Calculated properties

With MACE-MPA-0 (machine-learned potential), we obtain for Mg3Hg5S7Se (space group P3m1, no. 156) an atomic volume of 26.0 A^3/atom.

With rev-vdW-DF2, we obtain for h-BN (space group P63/mmc) (at 1 GPa) a unit cell dimension a of 2.508 Å, a cell parameter along the c axis of 6.390 Å, a crystal density of 2.369 g/cm3, a nearest-neighbor distance averaged over all atoms of 1.448 Å, a minimum first-shell distance around N of 1.448 Å and a first-shell N bond distance (max.) of 1.448 Å. Experimentally, BN (hexagonal (h-BN), P63/mmc) at ambient pressure has a = 2.504, c = 6.661 Å. Experimentally, BN (hexagonal, P63/mmc) at ambient pressure has a density of 2.2 g/cm³.